Computed values

crystal & symmetry & system & functional & result \\
\hline
YAl3O6 & C2/c & - & r²SCAN & shear modulus 90 GPa; Young's modulus 230 GPa \\
LiCrVO4 & Imma & - & HSE & theoretical least direct gap 2.72 eV; density 4.13 g/cm³; energy above competing phases 11 meV/atom \\
NaAlS2 & I-42d & (101) surface & r²SCAN+rVV10 & surface energy 0.7 J/m² \\
trigonal AlGeTe₃ & P-31m, trigonal & - & G0W0@r²SCAN (with r²SCAN's spin-orbit coupling added) & theoretical least direct gap by G0W0 with spin-orbit coupling 1.75 eV; theoretical excess of the least direct gap over the band gap by G0W0 with spin-orbit coupling 0.09 eV \\